Computed values

SnSi2O6 (C222, #21)
functional: DFT (r2SCAN)
density: 3.091 g/cm³
mean distance to the nearest neighbour: 1.646 Å
lattice constant a: 5.188 Å
lattice constant b: 9.554 Å
lattice constant c: 5.870 Å
mean distance from the Sn site to its 4 nearest neighbours: 1.923 Å

Tb3ZrAs4 (Cmmm, #65)
functional: DFT (PBEsol)
formation energy: -1.4 eV per atom

ZrVCu2Ge4 (P4mm, #99)
functional: PET-OMat-S (machine-learned potential)
bulk modulus: 121 GPa

Pb4Cd2O4BrCl3 (P1, #1), -0.75% biaxial strain in the (010) plane
functional: r2SCAN+rVV10
electron effective mass: 0.47 electron masses

NiPt2PdSi4 (Pm, #6)
functional: DFT (PBEsol)
density: 9.863 g/cm³
mean distance to the nearest neighbour: 2.371 Å
lattice constant a: 5.441 Å
lattice constant b: 3.513 Å
lattice constant c: 5.882 Å
β of the conventional cell: 90.24 °

C30H36Br2N2S4 (P-1, #2)
functional: r2SCAN+D3(BJ)
hole mass (harmonic mean over directions): 4.167 m_e

In2Si2O7 (Fd-3m), +2% biaxial strain in the (001) plane, other dimensions held
functional: hybrid DFT (HSE06)
computed band gap: 3.4 eV

CaTiIrAl (P4/nmm), -1% biaxial strain in the (110) plane
functional: DFT (PBEsol)
remark: doubtful: the average over energy may be far from the value at the Fermi level itself, and can even change the other way
density of states within about 0.2 eV of the Fermi level: 0.332 states/eV per atom